First-principles data

## TlAgF6 (P-1)
GGA-PBEsol results
net magnetization: 0.0 Bohr magnetons per atom